* (112)-oriented Mn$_2$Co$_2$Ni$_2$SnGe surface (#115): DFT-r2SCAN r²SCAN adsorption energy of C 1.98 eV, r²SCAN adsorption energy of O -0.59 eV, E$_{ads}$(C) − E$_{ads}$(O) (r2SCAN) 2.56 eV